B2 rhodium aluminide [Pm-3m]
functional: r2SCAN
net magnetic moment μ: 0.0 μB per atom

rhombohedral Hf1 O3 Zn1 [R3c]
functional: HSE06
formation enthalpy: -2.7 eV per atom

Ag2GeO3 [P212121]
functional: DD-r2SCANH with spin-orbit coupling
calculated band gap: 1.7 eV
experimental value: Ag2GeO3 (phase not stated): band gap = 1.8 eV

monoclinic Ca4 N4 Si1 [P2_1/c]
functional: DD-r2SCANH
calculated band gap: 3.0 eV